Crystal & Symmetry & System & expt. & Functional & Result \\
\hline
KInTe$_{2}$ & I4/mcm, no. 140 & neutral Te self-interstitial ($\mathrm{Te_{i}}$), supercell of 32 atoms & - & DFT (LDA) & calculated widest gap near the Fermi level 0.890 eV; calculated gap between filled and empty levels 0.890 eV \\
InGaB$_{2}$As$_{4}$ & P1, no. 1 & - & - & PBE0-1/3 & calculated widest gap near the Fermi level 1.940 eV; calculated gap between filled and empty levels 1.940 eV \\
AlSBr & C2/m, no. 12 & neutral S-on-Br antisite (SBr), supercell of 36 atoms & - & HSE06+D3(BJ) & calculated widest gap near the Fermi level 3.551 eV; calculated gap between filled and empty levels 0.119 eV; net spin moment of the cell 1 μB; largest spin moment on one atom 0.470 μB \\
MgZnSSe & P6$_{3}$mc, no. 186 & neutral Mg-on-Zn antisite (MgZn), supercell of 32 atoms & - & MS1 & calculated widest gap near the Fermi level 2.643 eV; calculated gap between filled and empty levels 2.643 eV \\
monoclinic RuK2F2Cl4 & No. 12 & - & - & DFT (PBEsol) & calculated widest gap near the Fermi level 1.013 eV; calculated gap between filled and empty levels 0.151 eV \\
GaAl$_{4}$Sb$_{5}$ & I-4, no. 82 & neutral Ga-on-Al antisite (GaAl), supercell of 30 atoms & Al0.8Ga0.2Sb (alloy, F-43m): band gap = 1.49 eV (300 K, cast ingot, p-type 8.6e17 to 2.8e18 cm-3, optical) & DFT (PBEsol) & calculated widest gap near the Fermi level 0.956 eV; calculated gap between filled and empty levels 0.956 eV \\
SnGe$_{4}$O$_{9}$ & C2, no. 5 & neutral Ge self-interstitial ($\mathrm{Ge_{i}}$), supercell of 28 atoms & - & AM05 & calculated widest gap near the Fermi level 1.373 eV; calculated gap between filled and empty levels 0.535 eV \\
HgZn$_{3}$STe$_{3}$ & Amm2, no. 38 & - & - & evGW0@r²SCAN & calculated widest gap near the Fermi level 0.876 eV; calculated gap between filled and empty levels 0.876 eV \\